Computed values

We ran r2SCAN+rVV10 on γ′-AlNi3 (space group Pm-3m, #221) ((001) biaxial strain, ε = -0.8%) and found that its net spin moment is 0.2 μ_B/atom. In the lab, unstrained AlNi3 (Pm-3m) shows a saturation moment per atom of 0.0563 μB (magnetization measurement).